Computed values

binary-encounter-Bethe (BEB) theory on G0W0 levels//ωB97X-D3(BJ) run on gaseous Ga(C5Me5)Me, name: methyl(pentamethylcyclopentadienyl)gallium (remark: not checked against measurements) finished: total electron-impact ionization cross section at 50 eV = 32.9 Å², total electron-impact ionization cross section at 70 eV = 34.3 Å², total electron-impact ionization cross section at 100 eV = 33.0 Å², total electron-impact ionization cross section at 200 eV = 26.0 Å², total electron-impact ionization cross section at 500 eV = 15.3 Å², total electron-impact ionization cross section at 1000 eV = 9.35 Å²